First-principles data

| crystal | system | theory | d_min(Ar–Zn), q = +2 [angstrom] |
|---|---|---|---|
| sphalerite zinc(II) selenide | Ar interstitial (Arᵢ) | HSE | 2.57 |